DFT results

YB4 (P4/mbm), r2SCAN structure | r2SCAN | product ρλ of resistivity and mean free path (constant mean free path, along a) 41.5 ×10⁻¹⁶ Ω m² | product ρλ of resistivity and mean free path (constant mean free path, along c) 19.9 ×10⁻¹⁶ Ω m² | product ρλ of resistivity and mean free path (constant mean free path, from the conductivity's mean over directions) 30.5 ×10⁻¹⁶ Ω m²
amorphous InGaZnO4 cooled from the melt at 270 K/ps, Zn atom (neighbours O at 1.89, 1.90, 2.02 and 2.10 Å; nearest metal Ga at 2.73 Å; 2.56 Å from the defect) at interstitial H (charge +1; as a hydroxyl; nearest metals Ga at 2.4 Å, Zn at 2.4 Å, Zn at 2.6 Å, Zn at 2.9 Å and Zn at 3.2 Å) | r2SCAN ΔSCF (remark: not checked against measurements; a learned potential made the glass; without the cell's charged background, about 0.2 eV higher per unit of positive charge) | core-level Zn 2p binding-energy shift (relative to its element's mean in the defect-free film) 0.24 eV
SrTiO3 perovskite, (110) film at +3% biaxial strain, space group Cc, pseudocubic axes a ≤ b | PBEsol (remark: the same calculation in PBEsol on the r2SCAN+rVV10 structure missed its lab check) | optical permittivity along a 5.81 | optical permittivity along b 5.81 | optical permittivity along c 5.52
amorphous Si2N2O with 1.7 NH2, 3.4 OH and 3.4 NH per nm², C atom (in C5HF6O2, which has no bond to the surface; bonded to H and 2 C) of reacted hexafluoroacetylacetone (enol) (split into C5HF6O2 (with no bond to the surface) and H (on N)), coverage 0.85 per nm² | PBEsol ΔSCF on r2SCAN+rVV10 geometries (remark: its lab check passed, but had no case like this; one small patch, and a learned potential made the glass; the surface is metastable, as it has a lower form; other products may be lower) | core-level C 1s binding energy (from the vacuum level of the adsorbate-free surface, calibrated to one measured line) 289.02 eV
Hf(CH3)2 adsorbed on the Si-terminated HfSi(210) surface (b < c < a) | rev-vdW-DF2 | shortest bond from adsorbate Hf to surface Si 2.50 Å | shortest bond from adsorbate Hf to surface Hf 3.00 Å | shortest bond from adsorbate C to surface Hf 2.54 Å | Hf-C bond length within the adsorbate 2.29 Å | longest C-H bond length within the adsorbate 1.12 Å
SiCl2 adsorbate on the clean (110) surface of tungsten, coverage 0.88 per nm², reacted: split into SiCl (on W) and Cl (on W), 1 Si-Cl bond opened | rev-vdW-DF2 (remark: the same calculation in r2SCAN+rVV10 missed its lab check; other products may be lower) | reactive adsorption energy from the gas (negative if exothermic) -4.26 eV
free pair of neutral hydrogen and iron atoms, lowest electronic state found, relative to the separate atoms | scalar-relativistic Hartree-Fock (remark: not checked against measurements) | interaction energy (1.2 Å apart) 1.304 eV | interaction energy (1.3 Å apart) 0.074 eV
the aqueous equilibrium [Au(H2O)2]⁺ + C2H3O2⁻ ⇌ [Au(C2H3O2)(H2O)] + H2O, ligand, in any protonation state: acetate | ωB97M-V/C-PCM//B3LYP-D4 with no outer waters (remark: the same calculation in ωB97M-V/SMD missed its lab check) | log10 of the binding constant at 25 °C 14.4
clean TiN(100), C atom (bonded to 2 O and C, and to N of the surface) of intact adsorbed CF3COOH, coverage 0.86 per nm² | RPBE ΔSCF on r2SCAN+rVV10 geometries (remark: its lab check passed, but had no case like this; at best metastable, as a reacted form is lower) | core-level C 1s binding energy (from the Fermi level, calibrated to one measured line) 289.14 eV
gaseous Ru(iPrCp), name: (isopropylcyclopentadienyl)ruthenium | r2SCAN-D4//ωB97X-D3(BJ) (remark: not checked against measurements) | adiabatic ionization energy 5.47 eV | vertical electron affinity 0.61 eV
wurtzite aluminum nitride (P63mc), H in an interstitial position (H(i)), charge -1, no free-carrier scattering, 1e20 defects/cm³ | PBEsol (partly with r2SCAN force constants) + T-matrix and Boltzmann transport (remark: the same calculation in r2SCAN missed its lab check on dopants that give free carriers; the defect's scattering is probably a little low) | lattice thermal conductivity at 300 K (perpendicular to c) 243 W/(m K) | lattice thermal conductivity at 300 K (along c) 232 W/(m K)
α-quartz silica (P3221), As-on-O substitution (As(O)), in its lowest form at each charge | r2SCAN (remark: the spin is unsure; not checked against measurements) | relaxation volume (charge +1, Fermi level at the valence band top) 21.2 Å³ | relaxation volume (charge +1, Fermi level at the conduction band bottom) 36.1 Å³ | slope of the formation energy with tensile biaxial strain in the (001) plane (charge +1, Fermi level at the valence band top) -75 meV/% | slope of the formation energy with tensile strain under uniaxial stress along [100] (charge +1, Fermi level at the valence band top, minimum over orientations) -107 meV/% | slope of the formation energy with tensile strain under uniaxial stress along [100] (charge +1, Fermi level at the valence band top, maximum over orientations) 19 meV/%